Computed values

Al₂Ag₂La in I4/mmm, (110) plane strained biaxially by -1.5% by PBEsol → density of states within about 0.2 eV of the Fermi level 0.605 states/eV per atom, energy relative to the unstrained cell 3.191 meV/atom, mean in-plane stress, positive in tension -1.708 GPa
ZrNiCuSi2 in I-4m2 by r²SCAN+rVV10 → density of states within about 0.2 eV of the Fermi level 0.259 states/eV per atom
CrAuTe4 in P2/m by PBEsol+SOC (remark: not the ground state) → density of states within about 0.2 eV of the Fermi level 0.334 states/eV per atom, largest spin moment on one atom 2.954 μB, largest orbital moment on one atom, in size 0.004 μB
Si₄C₃Ge in Pmm2 by v2-sregTM → density of states within about 0.2 eV of the Fermi level 0.102 states/eV per atom
Al₃GaN₃P in Cm, (010) plane strained biaxially by +3%, remaining dimensions unchanged by LDA → density of states within about 0.2 eV of the Fermi level 0.072 states/eV per atom, energy relative to the unstrained cell 22.65 meV/atom, mean in-plane stress, positive in tension 8.851 GPa
Nb3Pd in Pm-3n by HSE06 → density of states within about 0.2 eV of the Fermi level 0.877 states/eV per atom
Mo₂V in C2/m by MS-B86bl → density of states within about 0.2 eV of the Fermi level 0.550 states/eV per atom
Sb₄AlN₅ in R3m, constrained to the In₄AlN₅ lattice by optB86b-vdW → density of states within about 0.2 eV of the Fermi level 0.342 states/eV per atom
antiperovskite Sc3AlC in Pm-3m by PBEsol → density of states within about 0.2 eV of the Fermi level 0.233 states/eV per atom
IrPt2Sn in P4/mmm by PBEsol → density of states within about 0.2 eV of the Fermi level 0.547 states/eV per atom, mean Fermi velocity 3.402 10⁵ m/s, shear modulus (Hill average) 101.0 GPa, Young's modulus (Hill average) 267.0 GPa, elastic constant C11 362.3 GPa, elastic constant C12 204.2 GPa
ScS in P63/mmc by SCAN → density of states within about 0.2 eV of the Fermi level 0.542 states/eV per atom, mean Fermi velocity 4.335 10⁵ m/s
Sc4CS2 in Cmmm, on the lattice of Y4CS2 by r²SCAN+SOC → density of states within about 0.2 eV of the Fermi level 0.765 states/eV per atom
Fe₂Sr₂OS₂Cl₂ in I4/mmm, ε_[001] = -1%, uniaxial by optB86b-vdW → density of states within about 0.2 eV of the Fermi level 0.434 states/eV per atom, spin polarisation near the Fermi level -68.11 %, largest spin moment on one atom 3.460 μB
V3TaN in Pm-3m by HISS+SOC → density of states within about 0.2 eV of the Fermi level 0.561 states/eV per atom
PdLaAs in I4₁md by rev-vdW-DF2 → density of states within about 0.2 eV of the Fermi level 0.478 states/eV per atom
Mg₆SiAl in P4/mmm by mBEEF (remark: doubtful: the k-mesh, or the interpolation on it, may be too coarse) → density of states within about 0.2 eV of the Fermi level 0.379 states/eV per atom
AlGa₂P₂As in P-3m1, constrained to the In₂AlP₂As lattice by r2SCAN → density of states within about 0.2 eV of the Fermi level 0.448 states/eV per atom, Drude plasma energy (mean over directions) 5.636 eV, Drude plasma energy (in the basal plane) 5.642 eV, Drude plasma energy (along c) 5.624 eV, resistivity times mean free path, ρλ (mean over directions) 12.28 10⁻¹⁶ Ω m², resistivity times mean free path, ρλ (in the basal plane) 12.23 10⁻¹⁶ Ω m²
MoIrRuNb in Pmmm, constrained to the NbRuIrCo lattice by vdW-DF-C09 → density of states within about 0.2 eV of the Fermi level 0.911 states/eV per atom, mean Fermi velocity 5.986 10⁵ m/s
InZr₄GeN₂ in P-6m2 by r²SCAN+D3(BJ)-ATM → density of states within about 0.2 eV of the Fermi level 0.414 states/eV per atom
Nb₄Ta₃Ti in P4/mmm by WC → density of states within about 0.2 eV of the Fermi level 1.622 states/eV per atom
ZnCo₄Ti₃ in R-3m by LDA → density of states within about 0.2 eV of the Fermi level 0.959 states/eV per atom, spin polarisation near the Fermi level 13.43 %, largest spin moment on one atom 0.357 μB
BaCu2Sn in R-3m by rev-vdW-DF2 → density of states within about 0.2 eV of the Fermi level 0.386 states/eV per atom, mean Fermi velocity 6.399 10⁵ m/s
PdBaP₂ in Cmcm by optPBE-vdW → density of states within about 0.2 eV of the Fermi level 0.373 states/eV per atom
NiPtRu₂ in Cmmm, (100) plane strained biaxially by +2.4%, remaining dimensions unchanged by r2SCAN → density of states within about 0.2 eV of the Fermi level 1.504 states/eV per atom, mean Fermi velocity 3.534 10⁵ m/s, Drude plasma energy (mean over directions) 7.302 eV, resistivity times mean free path, ρλ (mean over directions) 4.357 10⁻¹⁶ Ω m², energy relative to the unstrained cell 29.08 meV/atom, mean in-plane stress, positive in tension 13.50 GPa